Ge1 O6 Se2 [#14], (010) facet, 7.0 Å thin film; RPBE; ionization potential: 7.2 eV
cubic SrF₂, (111) facet, 6.8 Å thin film; PBEsol; ionization potential: 7.7 eV [experiment: SrF2 (Fm-3m): ionisation energy = 10.96 eV (printed as work function, counted from valence band top)]
BaSrTiO4 [I4mm], (100) surface, 7.9 Å film; PBEsol; ionization potential: 3.8 eV
θ-Al₂O₃, (100) facet, 11.5 Å thin film; rSCAN; ionization potential: 7.3 eV
ordered Bi₂Te₁.₅Se₁.₅, neutral Te-on-Se antisite (Te_Se) (3-fold site) in a sheet, calculated in a cell of 20 atoms; RPBE+D3 (remark: doubtful); ionization potential: 5.6 eV
Ge1 Pb1 Se2, 2D sheet; HSE06 (remark: doubtful); ionization potential: 5.2 eV
Ca2 H1 N1 [#164], (11-20) facet, 7.0 Å thin film; PBEsol+D3; ionization potential: 2.4 eV
GeAsSe [Pnna], sheet, 1 layer; revPBE+D3(BJ); ionization potential: 5.6 eV
As1 Sb1 Se2 Te1 [#160], 2D sheet, 1L nanosheet; HSE06@PBE (remark: doubtful); ionization potential: 5.6 eV
thortveitite-type In₂Ge₂O₇ [#12], (110) facet, 10.6 Å thin film; PBEsol+D3; ionization potential: 7.3 eV
As2 Be2 Mg1 [#164], (11-20) facet, 3.8 Å thin film; PBEsol; ionization potential: 5.3 eV
Cd2 Pb3 Se5 [#12], (010) facet, 12.0 Å thin film; LDA; ionization potential: 4.9 eV
Li4 N2 Sr1 [#141], (110) facet, 5.4 Å thin film; HSE06+D3(BJ) (remark: doubtful: the step to a band edge, which was taken from another method's bands, may not hold here); ionization potential: 2.3 eV
wurtzite-derived ZnSiN₂, (100) facet, 10.5 Å thin film; PBEsol; ionization potential: 5.6 eV
thortveitite-type Sc₂Si₂O₇, (110) facet, 5.1 Å thin film; PBE; ionization potential: 7.0 eV
Lu4 O1 S5 [#5], (100) facet, 9.8 Å thin film; PBEsol; ionization potential: 5.6 eV